* AlGa7N8 in P3m1, Mg substitutional on Ga (Mg(Ga)) (site 2 of 7), 14.3% Mg substitution: r²SCAN+rVV10 (remark: doubtful: the moment doesn't fit the electron count, so bands are partly filled on this k-mesh) net spin moment of the cell 0.897 μB, largest spin moment on one atom 0.685 μB
* BiSb3Se4Te2 in Cm, sheet, layer number N = 1: PBEsol+D3(BJ) ionization energy 5.68 eV
* Cu3Ni in Pmmn, (001) face, film thickness 17.2 Å: PBEsol surface energy 1.82 J/m²
* In2SeTe in R-3m, (11-20) face, film thickness 6.4 Å: LDA density of states within about 0.2 eV of the Fermi level 0.471 states/eV per atom
* Ta8W in I4/mmm, neutral vacant Ta site (Va(Ta)) (8-fold site), 27-atom host supercell: HSE06 density of states within about 0.4 eV of the Fermi level 0.946 states/eV per atom
* P6Sc5Zr in C2/m, (010) face, film thickness 5.6 Å: r²SCAN+SOC (remark: doubtful: it includes the strain energy of another functional's geometry) surface energy 1.72 J/m²
* PSi in R-3m, sheet, layer number N = 1: LDA electron affinity 4.38 eV
* Rb2TiBr4I2 in C2/m, (110) surface, 12.4 Å film: PBEsol electron affinity 4.62 eV